{"compound": "single W adatom on one layer of pseudomorphic Rh on Ir(111)", "method": "transition-state theory on PBEsol with r2SCAN+rVV10's prefactor", "remark": "not checked against measurements; the added element's arrangement is assumed", "hop frequency per pathway in the easiest direction at 25 °C [s⁻¹]": 1400, "hop frequency per pathway in the easiest direction at 100 °C [s⁻¹]": 100000, "hop frequency per pathway in the easiest direction at 250 °C [s⁻¹]": 1.4e+07, "hop frequency per pathway in the easiest direction at 400 °C [s⁻¹]": 2.1e+08}
{"compound": "lone Ir adatom on 3% biaxially compressed Au(111)", "method": "transition-state theory on r2SCAN+rVV10", "remark": "not checked against measurements; functionals disagree on its spin; only a scale, as the barrier is under 3 kT", "hop frequency per pathway in the easiest direction at 400 °C [s⁻¹]": 1.9e+11}
{"compound": "single gallium atom on the (100) face of nickel", "method": "transition-state theory on RPBE", "remark": "the same calculation in r2SCAN+rVV10 missed its lab check on barriers", "hop frequency per pathway in the easiest direction at 25 °C [s⁻¹]": 430000, "hop frequency per pathway in the easiest direction at 100 °C [s⁻¹]": 1.1e+07, "hop frequency per pathway in the easiest direction at 250 °C [s⁻¹]": 4.5e+08, "hop frequency per pathway in the easiest direction at 400 °C [s⁻¹]": 3.5e+09}
{"compound": "single hydrogen atom on the (100) face of silver", "method": "transition-state theory on RPBE with r2SCAN+rVV10's prefactor", "remark": "the same calculation in r2SCAN+rVV10 missed its lab check on barriers; only a scale, as the barrier is under 3 kT", "hop frequency per pathway in the easiest direction at 25 °C [s⁻¹]": 2.6e+11, "hop frequency per pathway in the easiest direction at 100 °C [s⁻¹]": 4.3e+11, "hop frequency per pathway in the easiest direction at 250 °C [s⁻¹]": 7.3e+11, "hop frequency per pathway in the easiest direction at 400 °C [s⁻¹]": 9.2e+11}